Calculated properties

Within r2SCANh, BeBrCl$_{2}$Cs in No. 9 ([100] axis strained uniaxially by -2.4%) is found to have a theoretical energy band gap of 6.5 eV.
Within r2SCAN+rVV10, Se$_{8}$Te$_{3}$W in No. 166 (at a pressure of 4 GPa) (remark: without LO-TO splitting) is found to have a highest optical phonon frequency at Γ of 227 cm⁻¹.
IrCd2 in Fm-3m was studied in r2SCAN+rVV10, where its formation enthalpy equals 0.3 eV atom⁻¹.
Within DFT (PBEsol), NbPd2 in Immm is found to have a density of states N(E) averaged over approximately E$_{F}$ ± 0.2 eV of 0.609 states/eV per atom and a Fermi-surface average of v$_{F}$ of 5.575 10⁵ m/s.